Simulation summary

Ag on Si(111)
functional: r2SCAN with HSE06 band edges
electron Schottky barrier: 0.670 eV
hole Schottky barrier: 0.449 eV
experimental value: Ag on Si: Schottky barrier for electrons 0.78 eV (single crystal, (111) face, 298 K, flat-band barrier, unreconstructed (1x1) interface, C-V), Schottky barrier for holes 0.54 eV (single crystal, (111) face, p-type, substrate heated during metal deposition, I-V)

NbP(101)/CaSe(100) interface, fit 2
functional: r2SCAN+rVV10 with HSE06 band edges
remark: this method failed a lab check: a barrier's change between two metals on one substrate
electron Schottky barrier: 0.983 eV
hole Schottky barrier: 1.86 eV

P63/mmc Co(10-11) on P42/mnm SnO2(100)
functional: r2SCAN+rVV10 with HSE06 band edges
remark: this method failed a lab check: a barrier's change between two metals on one substrate
electron Schottky barrier: -0.261 eV
hole Schottky barrier: 3.11 eV

Gd$_{3}$Si$_{5}$ contact to CdSe(10-10)
functional: r2SCAN with HSE06 band edges
remark: this method failed a lab check: a barrier's change between two contacts on one III–V crystal; this method failed a lab check: a barrier's change between two nitrides or other such compounds on Si or Ge; 4f levels left out
electron Schottky barrier: -0.323 eV
hole Schottky barrier: 1.74 eV

Pt(111)/ZnTiO$_{3}$(10-14) interface
functional: r2SCAN+rVV10 with HSE06 band edges
remark: this method failed a lab check: a barrier's change between two metals on one substrate
electron Schottky barrier: 1.85 eV
hole Schottky barrier: 2.91 eV

P-3m1 Ta2C(01-11) on F-43m GaP(110)
functional: r2SCAN+rVV10 with HSE06 band edges
remark: this method failed a lab check: a barrier's change between two metals on one substrate
electron Schottky barrier: 0.706 eV
hole Schottky barrier: 1.51 eV

Cr$_{2}$AlC(0001)/MgBr$_{2}$(0001) interface
functional: r2SCAN+rVV10 with HSE06 band edges
remark: this method failed a lab check: a barrier's change between two metals on one substrate
electron Schottky barrier: 0.498 eV
hole Schottky barrier: 4.96 eV

Au(111)/BeS(110) interface
functional: r2SCAN+rVV10 with HSE06 band edges
remark: this method failed a lab check: a barrier's change between two metals on one substrate
electron Schottky barrier: 1.69 eV
hole Schottky barrier: 2.39 eV

C$_{49}$-TiSi$_{2}$ contact to AlAs(001)
functional: r2SCAN with HSE06 band edges
remark: this method failed a lab check: a barrier's change between two contacts on one III–V crystal; this method failed a lab check: a barrier's change between two nitrides or other such compounds on Si or Ge
electron Schottky barrier: 1.04 eV
hole Schottky barrier: 0.957 eV

Au(111)/BiO$_{2}$(100) interface
functional: r2SCAN+rVV10 with HSE06 band edges
remark: this method failed a lab check: a barrier's change between two metals on one substrate
electron Schottky barrier: 0.334 eV
hole Schottky barrier: 1.97 eV

TmTl(100)/MnSe(100) interface
functional: r2SCAN+rVV10 with HSE06 band edges
remark: this method failed a lab check: a barrier's change between two metals on one substrate; 4f levels left out
electron Schottky barrier: 0.711 eV
hole Schottky barrier: 1.49 eV

P63/mmc Ti(10-10) on P63mc MgTe(10-10)
functional: r2SCAN+rVV10 with HSE06 band edges
remark: this method failed a lab check: a barrier's change between two metals on one substrate
electron Schottky barrier: 0.814 eV
hole Schottky barrier: 2.30 eV

V$_{3}$Si contact to CdS(0001)
functional: r2SCAN with HSE06 band edges
remark: this method failed a lab check: a barrier's change between two contacts on one III–V crystal; this method failed a lab check: a barrier's change between two nitrides or other such compounds on Si or Ge
electron Schottky barrier: -0.328 eV
hole Schottky barrier: 2.49 eV

V(110) on a Sr-terminated orthorhombic perovskite-type SrHfO$_{3}$(101) substrate
functional: r2SCAN+rVV10 with HSE06 band edges
electron Schottky barrier: 1.38 eV

Ru contact to CdS(0001)
functional: r2SCAN with HSE06 band edges
remark: this method failed a lab check: a barrier's change between two contacts on one III–V crystal; this method failed a lab check: a barrier's change between two nitrides or other such compounds on Si or Ge
electron Schottky barrier: -0.362 eV
hole Schottky barrier: 2.53 eV
experimental value: Ru on CdS: Schottky barrier for electrons 0.75 eV (in hydrogen)

AuSn(10-11)/NaBr(100) interface
functional: r2SCAN+rVV10 with HSE06 band edges
remark: this method failed a lab check: a barrier's change between two metals on one substrate
electron Schottky barrier: 2.31 eV
hole Schottky barrier: 3.03 eV